formula, space group, system, method, remark, result, experiment
Zn3K2O4, C2/c, "F substituting for O (FO) (site 1 of 2), substitution level 1/16", r²SCAN+D3(BJ)-ATM, -, calculated width of the largest electronic gap close to E_F 1.797 eV; calculated E_LUMO − E_HOMO 0.000 eV, -
LaRuSi2, P21/m, "(010) surface, 10.2 Å film", r²SCAN+SOC, -, DOS within ~0.2 eV of E_F 0.448 states/eV per atom, -
CsUAgSe3, Cmcm, "(110) surface, 4.0 Å film", DFT (PBEsol), -, surface energy σ 0.60 J m-2, -
Cu3SbSe4, Pmn21, "Te substituting for Se (TeSe) (site 1 of 3), substitution level 1/16", DFT (PBEsol), -, energy of substitution 0.37 eV, -
Al5In2P3Sb4, Cm, "neutral Sb monovacancy (VSb) (site 2 of 4), supercell size: 42 atoms, reference: pure elements", r²SCAN+D4, doubtful: it includes the strain energy of another functional's geometry, E_f 3.79 eV, -
AlB2P2As, I-4m2, -, HSE06 hybrid DFT, doubtful, electron effective mass m* 0.38 m_0, -
Bi(11-20) surface, P63/mmc, 10.7 Å thick film, DFT (PBEsol), -, work function Φ 4.00 eV, "Bi (R-3m): work function 4.22 eV (relatively uncertain, photoemission)"
Ni3CuY2Ge4, P-4m2, "As substituting for Ge (AsGe) (site 2 of 3), substitution level 1/12", rev-vdW-DF2, doubtful: it includes the strain energy of another functional's geometry, energy of substitution 0.00 eV, -
ordered HfS0.2Se1.8, P1, "Te substituting for Se (TeSe) (site 7 of 9), substitution level 1/18", HSE06+D3(BJ), -, calculated width of the largest electronic gap close to E_F 1.057 eV; calculated E_LUMO − E_HOMO 1.057 eV, -
YRhAl5, P4/mmm, "neutral Al-on-Y antisite, 56-atom cell", HSE12, -, DOS within ~0.4 eV of E_F 0.225 states/eV per atom, -
In2ScN3(11-20) surface, P3m1, 5.2 Å thick film, AM05, doubtful: it includes the strain energy of another functional's geometry, surface energy σ 1.49 J m-2, -
BaB6, Pm-3m, -, B3LYP, -, calculated width of the largest electronic gap close to E_F 0.948 eV; calculated E_LUMO − E_HOMO 0.948 eV, -
Rh2Ni3, -, "(001) film, about 13 Å thick ({110} on the underlying cubic axes), with Co for the outermost Ni", HSE06 hybrid DFT, -, DOS within ~0.2 eV of E_F 0.377 states/eV per atom; spin polarization near the Fermi level -32.99 %; maximum local spin moment 2.297 μB, -
TaYGe(100) surface, P4/nmm, 6.0 Å thick film, vdW-DF3-opt1, -, DOS within ~0.2 eV of E_F 1.214 states/eV per atom, -
ordered PtSe1.5Te0.5, P1, "neutral Pt monovacancy (VPt) (next to 4 Se and 2 Te), supercell size: 36 atoms, reference: pure elements", HSE06+D3(BJ), doubtful: it includes the strain energy of another functional's geometry, E_f 3.10 eV, -
Pt2SnSe6, -, "Pb substituting for Sn (PbSn) in a sheet, substitution level 1/4", vdW-DF-cx, -, ionization potential 5.95 eV, -
MgCa5Te6, C2/m, -, r2SCAN meta-GGA, -, formation enthalpy -1.75 eV/atom, -
InScO3, R3, "Cd substituting for In (CdIn) (site 1 of 2), substitution level 1/8", SCAN+rVV10, doubtful: it includes the strain energy of another functional's geometry, energy of substitution 3.45 eV, -
Sr2Rh5Sb4, Fmmm, "Bi substituting for Sb, 1 in 12", SCAN+rVV10, -, DOS within ~0.4 eV of E_F 0.509 states/eV per atom, -
GaInAsP, P1, -, r²SCANh, -, calculated bandgap 1.52 eV, -
CuGeAsSe, R3m, -, PET-OMat-S (machine-learned potential), -, formation enthalpy -0.15 eV/atom, -
InPd7Ge2(100) surface, I4/mmm, 6.0 Å thick film, HSE06 hybrid DFT, doubtful, DOS within ~0.2 eV of E_F 0.270 states/eV per atom, -
Nb2Ti2SrO6, Cmmm, -, DFT (PBEsol), -, calculated E_LUMO − E_HOMO 0.000 eV, -
Ta2WMn, Pmma, "(100) surface, 8.9 Å film", HSE06 hybrid DFT, -, DOS within ~0.2 eV of E_F 0.588 states/eV per atom, -
Sn3RuY(100) surface, I4mm, 4.7 Å thick film, HSE06 hybrid DFT, -, calculated bandgap 0.00 eV, -
AlAuHf(11-20) surface, P-6m2, 6.6 Å thick film, HSE06 hybrid DFT, -, calculated bandgap 0.00 eV, -
ZnAuZr2, P4/mmm, -, PET-MAD-S 1.6 (machine-learned potential), without LO-TO splitting, highest Γ-point phonon frequency 182 1/cm, -
Mn3FeCo4, Pmm2, -, MACE-MPA-0 (machine-learned potential), -, v_t (polycrystal) 3.052 km/s; elastic-constant Debye temperature T_D 459.7 K, -
B1 SrO, -, "Ti substituting for Sr (TiSr), substitution level 1/16", mBEEF, -, cell spin magnetic moment 2 μB; maximum local spin moment 1.554 μB, -
SnV(001) surface, I4/mmm, 14.8 Å thick film, PBEsol+DMFT, -, calculated bandgap 0.00 eV, -
Si7C3Ge4, Cm, "neutral Si vacancy (site 7 of 7), 42-atom cell", r2SCAN meta-GGA, doubtful: the result may have an error that comes from the set-up or the analysis, average outward movement of the atoms coordinating the defect site 0.383 Å, -
RuCo2Ti3Si3, Amm2, -, r2SCAN meta-GGA, -, mean nearest-neighbour (NN) distance of ruthenium for a coordination number of 12 2.671 Å, -